Calculated properties

compound  space group  system  method  relative DMFT spectral weight of the magnetic ions at the poorer gap edge (taken as 0 for no gap or a gap set by a wide band) [%]
A-site-ordered perovskite CaCu₃Ti₄O₁₂  -  double counting: following, kelvin: 600  r2SCAN+DMFT at 600 K  39
intermetallic Ni₅Rh₆  P1̄, #2  double counting: fixed, kelvin: 600  r2SCAN+DMFT at 600 K with a fixed double counting  0.00
intermetallic FeGa₄Al  I4/mcm, #140  double counting: fixed, kelvin: 600  r2SCAN+DMFT at 600 K with a fixed double counting  0.00
intermetallic FeAl₅  I4/mcm, #140  double counting: fixed, kelvin: 600  r2SCAN+DMFT at 600 K with a fixed double counting  0.00
Hf3MnCo8  R3m  double counting: fixed, kelvin: 600  r2SCAN+DMFT at 600 K with a fixed double counting  0.00
1T-VSe₂  -  double counting: fixed, kelvin: 600  r2SCAN+DMFT at 600 K with a fixed double counting  0.00
antiperovskite Mn₃SnN  -  double counting: fixed, kelvin: 600  r2SCAN+DMFT at 600 K with a fixed double counting  0.00
intermetallic Ni₈Al  I4/mmm, #139  double counting: fixed, kelvin: 600  r2SCAN+DMFT at 600 K with a fixed double counting  0.00
intermetallic Fe₄GaAl₃  Pmmm, #47  double counting: fixed, kelvin: 600  r2SCAN+DMFT at 600 K with a fixed double counting  0.00
NbMnB3  Cmcm  double counting: fixed, kelvin: 1200  r2SCAN+DMFT at 1200 K with a fixed double counting  0.00
intermetallic MnFeAl  P4/nmm, #129  double counting: fixed, kelvin: 600  r2SCAN+DMFT at 600 K with a fixed double counting  0.00
manganese iron silicide (Mn₄FeSi₃)  P3̄1m, #162  j: 1.0, double counting: fixed, kelvin: 600  r2SCAN+DMFT at 600 K with J = 1 eV and a fixed double counting  0.00
lithium nickel germanide (Li₃Ni₄Ge₂)  P3̄m1, #164  double counting: fixed, kelvin: 600  r2SCAN+DMFT at 600 K with a fixed double counting  0.00
C14 NbMn₂  -  double counting: fixed, kelvin: 600  r2SCAN+DMFT at 600 K with a fixed double counting  0.00
Mo2 O8 P1  P2₁2₁2₁, #19  double counting: following, kelvin: 600  r2SCAN+DMFT at 600 K  0.00
intermetallic Zr₂CoNi₆  C2/m, #12  double counting: fixed, kelvin: 600  r2SCAN+DMFT at 600 K with a fixed double counting  0.00
Co2FeSi  Fm-3m  double counting: fixed, kelvin: 600  r2SCAN+DMFT at 600 K with a fixed double counting  0.00
intermetallic Co₇Ni₃  Amm2, #38  double counting: fixed, kelvin: 600  r2SCAN+DMFT at 600 K with a fixed double counting  0.00
zirconium manganese silicide (ZrMnSi)  Pnma, #62  double counting: fixed, kelvin: 600  r2SCAN+DMFT at 600 K with a fixed double counting  0.00
iron indium nitride (Fe₇InN₂)  Fm3̄m, #225  double counting: fixed, kelvin: 600  r2SCAN+DMFT at 600 K with a fixed double counting  0.00
manganese selenide (Mn₂Se₃)  C2/m, #12  double counting: fixed, kelvin: 600  r2SCAN+DMFT at 600 K with a fixed double counting  0.00
manganese cobalt boride (MnCo₃B₄)  Pm, #6  double counting: fixed, kelvin: 300  r2SCAN+DMFT at 300 K with a fixed double counting  0.00
Fe3Pt4Ag  P4/mmm  double counting: fixed, kelvin: 600  r2SCAN+DMFT at 600 K with a fixed double counting  0.00
intermetallic Co₂HfGa  Fm3̄m, #225  double counting: fixed, kelvin: 600  r2SCAN+DMFT at 600 K with a fixed double counting  0.00
titanium vanadium oxide (Ti₂VO₄)  C2/m, #12  double counting: following, kelvin: 600  r2SCAN+DMFT at 600 K  0.00
μ-Ta₆Fe₇  -  double counting: fixed, kelvin: 600  r2SCAN+DMFT at 600 K with a fixed double counting  0.00